First-principles data

Compound, Space group, Method, Remark, ΔE_mix vs. Fd3̄m ScAl₂ and Fd3̄m ScGa₂ [meV atom⁻¹]
ordered ScAl₁.₅Ga₀.₅, R3̄m, GGA-PBE, doubtful: it includes the strain energy of another functional's geometry, -15.12